First-principles data

- single adsorbed Cu atom on Cu(111) surface-alloyed with Mg to 25% of the top layer: PBEsol (remark: the same calculation in r2SCAN+rVV10 missed its lab check on metal adatoms; the added element's arrangement is assumed) adsorption energy relative to the free atom (negative = bound) -3.377 eV
- amorphous HfO2 with 6.7 OH per nm², reaction O-[C3H9Si]* + Hf(NMe2)4 → O-Hf(NMe2)3* + [C3H9Si]NMe2 (Hf(NMe2)4 = tetrakis(dimethylamido)hafnium) at a full inhibitor layer of methoxytrimethylsilane (bound by SiMe3(OMe) + H* → SiC3H9* + CH4O; 2.5 per nm²), 1.19 nm² cell: r2SCAN+rVV10 (remark: an unconfirmed saddle; one patch of a glass that a learned potential made; other bonds change too) d(Si–N) of the reacting pair at the TS 2.38 Å, d(Hf–O) of the reacting pair at the TS 2.24 Å, d(Si–O) of the reacting pair at the TS 1.80 Å, d(Hf–N) of the reacting pair at the TS 2.10 Å
- H-atom loss on electron ionization of gaseous SiH₂(NH₂)₂ (products: SiH(NH₂)₂⁺ + H + 2 e⁻): CCSD(T)//ωB97X-D3(BJ) (remark: not checked against measurements) thermochemical onset at 0 K 9.82 eV
- α-cristobalite SiO₂(101) slab with single (Q3) silanols at a coverage of 4.9 nm⁻², O atom (in Cl3H3HfO4Ta; bonded to H, Ta and Hf) of the adsorbed product of the step Ta-O-H* + HfCl4 → Ta-O-HfCl3* + HCl (earlier: TaCl5 binds at O-H and loses Cl as HCl, then H2O replaces the grafted group's Cl with OH, releasing HCl (four times)), 0.61 nm⁻² coverage: HSE06 ΔSCF on r2SCAN+rVV10 geometries (remark: its lab check passed, but had no case like this; the product may have lower forms) O 1s BE (vs. E_vac of the adsorbate-free surface, one-point calibration to experiment) 538.29 eV, ΔE_B(O 1s) relative to the substrate line 0.34 eV
- SrSnO₃ (perovskite), orthorhombic Pnma film, (111) epitaxy, isotropic in-plane strain 0%: LDA (remark: not checked against measurements) strain energy referenced to the fully relaxed, stress-free cell 0.1 meV per formula unit, ⟨σ_∥⟩ (tension positive) 0.3 GPa
- WSi₂ (I4/mmm), vacancy-mediated Ni diffusion, substitutional on the W site, paired with V_W: optB86b-vdW on r2SCAN geometries (remark: the same calculation in r2SCAN missed its lab check; may not be converged with the cell's size; an upper bound) extrinsic diffusion activation energy (fixed vacancy concentration) 6.07 eV
- hydroxylated m-ZrO₂(-111) [4.5 bridging OH nm⁻², 1.5 OH nm⁻² → F], 1.33 nm² surface cell: r2SCAN+rVV10 modification-induced vacuum level shift, measured against the potential deep inside the slab 0.14 eV
- the reaction SiCl2CH3* → CH3* + SiCl2* on Ru(0001): optB88-vdW//rev-vdW-DF2 (remark: not checked against measurements) energy change of the surface reaction, each species adsorbed on its own 0.07 eV
- polar orthorhombic Hf₀.₅Zr₀.₅O₂ (space group 29) with cation-site Mg at 3.12% and compensating O vacancies on 1.56% of the O sublattice, (111) film, +3% biaxial strain, Zr₁₆Hf₁₅MgO₆₃ SQS cell, homogeneous polarization switching with polar and spacer layers interchanged: r2SCAN+rVV10 mean anion displacement between the two polarization states, relative to the cations 0.457 Å, average dynamical charge per anion along the switching path -1.95 e
- aqueous cleavage of the Si-O bond of Si(OPO(OH)2)(OSiH3)2-OSiH3 (a cluster model of SiO2) by OH⁻, microsolvated by 3 extra waters, 1 mol/L etchant, associative route: LC-ωPBE-D3(BJ)/SMD//B3LYP-D4 (remark: this method missed its lab check) Δ‡G at 25 °C (greatest increase from the reactants or any preceding local minimum) 41.3 kJ mol⁻¹, log10 of the pseudo-first-order Eyring rate constant per bond in s⁻¹ at 25 °C and 1 mol/L etchant 5.6
- solid-to-gas conversion of 1/2 Ta₂Cl₁₀ into TaCl₅, crystalline molecular solid, C2/m symmetry, primitive-cell Z = 3: PBE0-D4//rev-vdW-DF2 (remark: the same calculation in rev-vdW-DF2 missed its lab check on differences between like compounds) static sublimation energy without vibrational contributions 77.8 kJ mol⁻¹, subl. enthalpy (298 K) 72.9 kJ mol⁻¹
- bare Mo(110), band of the skeletal bend at S bonded to C and three Mo (mixed with the Mo-S stretch of S bonded to C and three Mo; skeletal bend at Mo bonded to 10 Mo and S; one mode per cell) at the reacting site after the step EtSH → SEt* + H* (EtSH dissociates at a bond to H), 1.1 nm² cell: rev-vdW-DF2 (remark: not checked against measurements; the product may have lower forms) IR intensity per cell from the dynamic dipole normal to the surface 0.0 km/mol
- van der Waals stack of two identically oriented H-MoTe₂ monolayers arranged as AbA BcB, ε_xx = ε_yy = -4%, atomic planes listed from the bottom, A/B/C for anions and a/b/c for cations: optB86b-vdW (remark: not checked against measurements; sensitive to the choice of valence shells) interlayer spacing d (between the facing atomic planes) 3.540 Å
- amorphous Al2O3 with 7.2 OH per nm², carrying the product of O-H* + Ru(PhEt)(Et-chd) → O-Ru(PhEt)(Et-chd·H)*, reaction Ru(PhEt)(Et-chd·H)* + H2 → RuH(PhEt)(Et-chd·H)* + H* (with that H on an atom that held the fragment), 1.11 nm² cell: r2SCAN+rVV10 (remark: a product has no bond to the surface, and might desorb; one patch of a glass that a learned potential made; other bonds change too; the reference surface relaxed to a lower form; the slab has a lower form; the surface rearranged as it relaxed) product-state length of the newly formed H–O bond 0.98 Å, product-state length of the newly formed Ru–H bond 1.60 Å
- the reaction SiClI* → SiI* + Cl* on Ni/Si-terminated NiSi(111): harmonic transition-state theory on rev-vdW-DF2 (remark: this method missed its lab check on barriers; the surface itself rearranges; a bond is so stretched that an adsorbate may be little more than its pieces; no saddle, as the path falls straight to the products; further bonds break past the saddle) lg(k_fwd/s⁻¹) at 200 °C 10.7, lg(k_fwd/s⁻¹) at 300 °C 11.0, lg(k_fwd/s⁻¹) at 400 °C 11.2
- Al₃Sc(111)/F/Al₃Sc(111) contact (L1_2 leads, 11.5 F atoms/nm²), layers listed bottom-up, with close-packed rows aligned and the two leads in twin orientation: r2SCAN (remark: this method missed its lab check; an idealized interface; the parted faces rebuild; a lower structure may exist) work of separation W_sep at the weakest plane 0.91 J m⁻²
- an isolated pair of neutral V and Xe atoms, lowest electronic state found, head-on collision, by centre-of-mass energy: scalar-relativistic PBE0 (remark: not checked against measurements) distance of closest approach at 1000 eV 0.616 Å, distance of closest approach at 3000 eV 0.4353 Å
- low-density amorphous InGaZnO₄ (4.75 g/cm³), O atom (bonded to 2 Ga and 1 Zn; to 1 In, 2 Ga and 1 Zn without the defect; 2.67 Å from the defect) at interstitial H (charge -1; as a hydroxyl; nearest metals Zn at 2.6 Å, In at 2.7 Å, Ga at 2.7 Å, Zn at 2.8 Å and Ga at 2.9 Å): r2SCAN (remark: such values missed their lab check; a learned potential made the glass; metals trap two of the electrons, and in HSE06 such forms are almost never as stable as charge +1; includes a lasting rearrangement of the glass) nuclear quadrupole coupling constant C_Q of ¹⁷O 3.44 MHz, electric field gradient asymmetry parameter 0.84
- Si vacancy on Ni/Si-terminated fluorite NiSi2(110), bulk-terminated surface: PBEsol + transition-state theory with r2SCAN vibrations (remark: the same calculation in r2SCAN missed its lab check on pure metals' adatoms; which defect holds an off-stoichiometry is unsure; this ideal face wouldn't be stable in equilibrium) decimal logarithm of the thickness-weighted surface mass diffusivity δD in cm³/s at 100 °C, across [-110], in the stoichiometric crystal -39.7, decimal logarithm of the thickness-weighted surface mass diffusivity δD in cm³/s at 300 °C, across [-110], in the stoichiometric crystal -28.5, decimal logarithm of the thickness-weighted surface mass diffusivity δD in cm³/s at 400 °C, across [-110], in the stoichiometric crystal -25.4
- amorphous In-Ga-Zn oxide (In:Ga:Zn = 1:1:2), Zn atom (bonded to 3 O; to 4 O without the defect; 3.48 Å from the defect) at an O vacancy holding two H (charge 0; as two H on metals; the missing O was bonded to 3 In and 1 Zn; nearest metals In at 2.1 Å, Zn at 2.3 Å, In at 2.5 Å, In at 2.6 Å and Zn at 3.4 Å): LAK on r2SCAN geometries (remark: such values missed their lab check; a learned potential made the glass; includes a lasting rearrangement of the glass) nuclear quadrupole coupling constant C_Q of ⁶⁷Zn 62.8 MHz
- F_i at the Σ5 (310)[001] STGB in RuAl (CsCl type), 1.18 solutes per nm² of boundary: r2SCAN + Landauer transport (remark: this method missed its lab check on pure metals' clean boundaries; may not be converged) impurity-induced excess boundary resistance (resistance × area) 0.030 fΩ m², specific resistance 2.42 fΩ m², average probability of electron reflection 76.0 %, conductance per area from the Landauer formula 0.3138 ×10¹⁵ S/m²
- non-crystalline In-Ga oxide of metal composition In:Ga = 3:1, O atom (neighbours Ga at 1.91 Å (which has 4 O), Ga at 1.98 Å (4 O), In at 2.23 Å (5 O), In at 2.27 Å (5 O)), defect-free, melt-quenched sample 1: HSE06 ΔSCF on r2SCAN geometries (remark: not checked against measurements; a learned potential made the glass) O 1s core-level binding energy shift relative to the O average in the defect-free film 0.96 eV
- initially bare GaN(10-10), after adsorbing 6.1 HCl per nm², 0.99 nm² cell: HSE06//r2SCAN+rVV10 modification-induced vacuum level shift, measured against the potential deep inside the slab 1.84 eV
- Ru(EtCp)2 adsorbed on a free monolayer of h-BN, associative (non-dissociative) adsorption at 0.74 nm⁻²: r2SCAN+rVV10 (remark: not checked against measurements) E_slab+ads − E_slab − E_ads,free -0.69 eV